According to r2SCAN+rVV10, rhombohedral La8IrSe4S3 (R-3m, No. 166) has a reflectance (450 nm) of 24 %, a reflectance (550 nm) of 16 %, a reflectance (633 nm) of 27 % and a reflectance (650 nm) of 29 %.

According to r²SCAN, cubic NbFeRhZn (F-43m, No. 216) has a Curie Weiss temperature of -1150 K.

According to r²SCAN, orthorhombic Ba2Au2In (Cmmm, No. 65) has a states at Fermi level with spin-orbit coupling of 0.64 per eV per atom.

According to r²SCAN, orthorhombic SrCaPtGa (Amm2, No. 38) has a mean Bader charge (Sr) of 1.32 e, a mean Bader charge (Ca) of 1.35 e, a mean Bader charge (Pt) of -1.89 e and a mean Bader charge (Ga) of -0.77 e.